| Compound | Space group | System | Method | Mean outward shift of the defect site's first shell of neighbours [Å] | Largest shift of a host atom [Å] |
|---|---|---|---|---|---|
| trigonal Ge3Si2C | P3m1 | neutral Ge_{C} defect, cell size N_atoms = 54 | r²SCAN | 0.283 | 0.289 |